DFT results

the gas-phase insertion SiCl(CH3)3 + SiHCl → CH3Si(CH3)2SiHCl2
functional: transition-state theory with Eckart tunneling on r2SCAN-D4//ωB97X-D3(BJ)
remark: the same calculation in ωB97M-V missed its lab check on rates; may be far slower at low pressure
log₁₀ of the second-order rate constant (cm³ molecule⁻¹ s⁻¹) in the infinite-pressure limit at 100 °C: -14.5
log₁₀ of the second-order rate constant (cm³ molecule⁻¹ s⁻¹) in the infinite-pressure limit at 200 °C: -14.5
log₁₀ of the second-order rate constant (cm³ molecule⁻¹ s⁻¹) in the infinite-pressure limit at 300 °C: -14.5
log₁₀ of the second-order rate constant (cm³ molecule⁻¹ s⁻¹) in the infinite-pressure limit at 400 °C: -14.5

gas-phase abstraction Si(CH3)3(N(CH3)2) + NH2 → Si(CH2)(CH3)2(N(CH3)2) + NH3
functional: transition-state theory with Eckart tunneling on PBE0-D3(BJ)//ωB97X-D3(BJ)
log₁₀ of the second-order rate constant (cm³ molecule⁻¹ s⁻¹) in the infinite-pressure limit at 100 °C: -15.1
log₁₀ of the second-order rate constant (cm³ molecule⁻¹ s⁻¹) in the infinite-pressure limit at 200 °C: -14.9
log₁₀ of the second-order rate constant (cm³ molecule⁻¹ s⁻¹) in the infinite-pressure limit at 300 °C: -14.6
log₁₀ of the second-order rate constant (cm³ molecule⁻¹ s⁻¹) in the infinite-pressure limit at 400 °C: -14.5